With r2SCAN meta-GGA, we obtain for BiLaO₆Zr (space group P312, trigonal) (lattice parameters set to LaZrSbO₆ values) a calculated band gap of 2.7 eV.
Calculations on MgO₆Rh₂ (space group P3̄1m, trigonal) with r2SCAN meta-GGA yield an elastic constant C33 of 151.0 GPa, an elastic constant C44 of 80.02 GPa, a Poisson's ratio (Hill average) of 0.284, a longitudinal speed of sound in a polycrystal of 6.288 km/s, a transverse speed of sound in a polycrystal of 3.453 km/s and an elastic Debye temperature of 521.7 K.
Calculations on B₂GeMgO₆ (space group R3̄, rhombohedral) with AM05 yield a formation energy of -2.4 eV per atom.
Calculations on As₄Ca₃Cd₂Cu₂ (space group P3̄m1, trigonal) (ε_biax = -0.75% in the (112̄0) plane) with HSE06 hybrid DFT yield a calculated band gap of 0.9 eV.
Calculations on Co3IrGeSi3 (space group R3) with N12 yield a calculated band gap of 0.0 eV.
With TPSS, we obtain for BaCa₂O₄Sr (space group Cmmm, orthorhombic) (remark: doubtful) an electron effective mass of 0.56 electron masses.
With r2SCAN meta-GGA, we obtain for Cd₃MgSeTe₃ (space group Pmm2, orthorhombic) (under uniaxial strain of +2% in the [010] direction, other dimensions fixed) a lowest optical phonon at the zone centre (negative if imaginary) of 34.21 cm⁻¹, a mean electronic relative permittivity of 6.631 and a long-wavelength refractive index (mean over directions) of 2.575.
With r2SCAN meta-GGA, we obtain for hexagonal delafossite CuO₂Y (ε_biax = +0.8% in the (101̄0) plane) an energy relative to the unstrained cell of 1.448 meV/atom and a mean in-plane stress, positive in tension of 2.071 GPa.